Simulation summary

CdGeO4Zn2 (P2/m) was studied in r²SCAN, where its volume equals 11.4 Å³ per atom.
CoCuTa2 (I4/mmm) was studied in HSE12, where its volume equals 14.5 Å³ per atom.
Co5Ni4 (I4/mmm) was studied in PET-OMat-S (machine-learned potential), where its shear modulus (Hill average) equals 97.03 GPa, its Young's modulus (Hill average) equals 247.0 GPa, its elastic constant C11 equals 347.0 GPa, its elastic constant C12 equals 56.21 GPa, its elastic constant C13 equals 142.4 GPa and its elastic constant C33 equals 255.5 GPa.
CuIr2Ti3 (P-3m1) was studied in r²SCAN, where its volume equals 14.7 Å³ per atom.
Ge6SnSe8 (R-3) (+2.4% shear strain between [1-100] and [0001]) was studied in rev-vdW-DF2, where its calculated band gap equals 0.27 eV.
orthorhombic perovskite NaO3Ta (Pnma) was studied in HSE06@PBE, where its calculated smallest direct gap equals 4.514 eV. In the lab, it shows a band gap of 4.0 eV (perovskite, approximate).
Within r²SCAN, NiWSe4 (P2/c) (+0.75% uniaxial strain along [100]) is found to have a longest distance from Ni to its first shell of neighbours of 2.449 Å and a mean transverse strain of -0.307 %.
Within r²SCAN, PtAgF6 (C2/m) is found to have a density of states within about 0.4 eV of the Fermi level of 0.512 states/eV per atom and an energy relative to the R-3 structure of 20.89 meV/atom.
MgGe2 (I4/mmm) was studied in DFT-LDA, where its volume equals 18.6 Å³ per atom.
Within DFT-LDA, N2Sc4Te3 (Pnma) is found to have a calculated smallest direct gap of 0.927 eV.
Within MACE-MPA-0 (machine-learned potential), ScCsSe2O8 (P-3m1) (remark: without LO-TO splitting) is found to have a highest zone-center phonon frequency of 905 cm⁻¹.
AsNpSe (P4/nmm) was studied in HSE, where its calculated band gap equals 0.00 eV.
Within r²SCAN, MoP (P-6m2) (+1% biaxial strain in the (11-20) plane) is found to have a lattice constant a of 3.254 Å, a lattice constant c of 3.213 Å, a density of 7.218 g/cm³, a mean distance to the nearest neighbour of 2.463 Å, a shortest distance from P to its first shell of neighbours of 2.463 Å and a longest distance from P to its first shell of neighbours of 2.472 Å. In the lab, unstrained MoP (WC type, hexagonal, P-6m2) shows a = 3.23, c = 3.207 Å. In the lab, unstrained MoP (hexagonal, P-6m2) shows a density of 7.34 g/cm³ (298 K).
Pt3Se6Te2Zr (P3m1) was studied in SCAN+rVV10, where its volume equals 23.2 Å³ per atom.
Within SCAN, TiPtGe (P4/nmm) (remark: doubtful: it includes the strain energy of another functional's geometry) is found to have a formation energy of -0.78 eV per atom.
Ag3CuRu2 (Amm2) was studied in r²SCAN, where its net magnetic moment equals 0.61 μB per atom.
InMn4Zr (F-43m) (spins parallel) was studied in TASK, where its net magnetic moment equals 2.10 μB per atom.
Within GAM, Co4FeNi12Pt (P-1) (+2% uniaxial strain along [100]) is found to have a density of states within about 0.4 eV of the Fermi level of 1.214 states/eV per atom, a spin polarisation near the Fermi level of -76.16 % and a largest spin moment on one atom of 2.935 μB.
CaSeTeZn (R3m) was studied in PET-MAD-S 1.6 (machine-learned potential), where its lowest optical phonon at the zone centre (negative if imaginary) equals 23.99 cm⁻¹.
Within rev-vdW-DF2, S3Ti (P21/m) (+3.6% shear strain between [100] and [010]) is found to have an energy relative to the unstrained cell of 2.307 meV/atom and a shear stress of 1.142 GPa.
Tl2CuAuI6 (I4/mmm) was studied in HSE, where its volume equals 39.2 Å³ per atom.
Within r²SCAN, LuPt5 (P6/mmm) is found to have a density of states within about 0.2 eV of the Fermi level of 0.668 states/eV per atom.
Within PET-OMat-S (machine-learned potential), HfO6V3 (R-3) is found to have an elastic constant C44 of 66.10 GPa, a Poisson's ratio (Hill average) of 0.332, a longitudinal speed of sound in a polycrystal of 6.497 km/s, a transverse speed of sound in a polycrystal of 3.257 km/s and an elastic Debye temperature of 459.0 K.
Within v2-sregTM, L12 Pd3Ti (Pm-3m) (remark: doubtful: the average over energy may be far from the value at the Fermi level itself, and can even change the other way) is found to have a density of states within about 0.4 eV of the Fermi level of 0.856 states/eV per atom.